Q: What does DFT-LDA give for Al₄Sr in I4/mmm (biaxial ε∥ = -0.8%, (100) plane) (remark: without LO-TO splitting)?
A: The highest optical phonon frequency at Γ is 396 cm^-1.